Simulation summary

Within r2SCAN+rVV10, rhombohedral Ca1 Se1 Sr1 Te1 in R3m, rhombohedral is found to have a density of 4.44 g/cm³ and a cohesive energy of 4.47 eV/atom. hexagonal Pt1 Y1 in P6$_{3}$/mmc, hexagonal was studied in DFT-r2SCAN, where its density equals 10.04 g/cm³, its energy above competing phases equals 57 meV/atom, its cohesive energy equals 6.19 eV/atom and its states at Fermi level equals 0.41 per eV per atom. Within DFT-r2SCAN, Ti3ZnC2 in P63/mmc is found to have a density of 5.14 g/cm³, an energy above competing phases of 30 meV/atom, a cohesive energy of 5.89 eV/atom and a states at Fermi level of 0.33 per eV per atom. Na2Ti4Nb4VN11 in R-3m was studied in DFT-r2SCAN, where its density equals 5.88 g/cm³, its energy above competing phases equals 8 meV/atom, its cohesive energy equals 6.16 eV/atom and its states at Fermi level equals 0.05 per eV per atom. Within DFT-r2SCAN, Mg3Ga8Al2Sn3P16 in P-42c is found to have a density of 3.63 g/cm³, an energy above competing phases of 22 meV/atom and a cohesive energy of 3.58 eV/atom. Within DFT-r2SCAN, rhombohedral Al2 Fe4 Ta1 in R$\bar{3}$m, rhombohedral is found to have a density of 8.36 g/cm³, an energy above competing phases of 52 meV/atom, a cohesive energy of 5.04 eV/atom and a states at Fermi level of 0.45 per eV per atom. hexagonal Mo1 N2 Zn1 in P6$_{3}$/mmc, hexagonal was studied in DFT-r2SCAN, where its density equals 7.95 g/cm³, its energy above competing phases equals 29 meV/atom and its cohesive energy equals 4.57 eV/atom. rhombohedral Bi3 O6 Sc1 in R$\bar{3}$, rhombohedral was studied in DFT-r2SCAN, where its density equals 7.95 g/cm³, its energy above competing phases equals 59 meV/atom and its cohesive energy equals 4.66 eV/atom. Within r2SCAN+rVV10, Na4CuAgBi2 in C2/m is found to have a density of 5.50 g/cm³, an energy above competing phases of 55 meV/atom and a cohesive energy of 2.41 eV/atom. Within r2SCAN+rVV10, PbSnNb2S4 in P3m1 is found to have a density of 6.22 g/cm³, an energy above competing phases of 46 meV/atom, a cohesive energy of 5.04 eV/atom and a states at Fermi level of 0.47 per eV per atom. orthorhombic Ge1 La1 O5 Rh1 in Pbam, orthorhombic was studied in DFT-r2SCAN, where its density equals 6.71 g/cm³ and its cohesive energy equals 5.63 eV/atom. Within r2SCAN+rVV10, cubic As1 Rb3 Se3 in P2$_{1}$3, cubic is found to have a density of 3.74 g/cm³, an energy above competing phases of -54 meV/atom and a cohesive energy of 3.02 eV/atom.